DFT results

According to HSE06+BSE, PbBiO2F [P2_1/m] (-1.5% uniaxial deformation along [001]) has an index of refraction n at a wavelength of 589 nm accounting for electron-hole attraction of 2.427. At the G0W0+BSE level, Sr2Sc2O5 [C2/m] (at 2.5 gigapascals) shows an index of refraction n at a wavelength of 589 nm accounting for electron-hole attraction of 2.062.